Simulation summary

At the DFT (PBEsol) level, B31 RhGe shows a defect-free London length λ_L of 70 nm, a clean-limit coherence length of 160 nm and a Fermi-surface variation of the superconducting energy gap Δ of 71 %.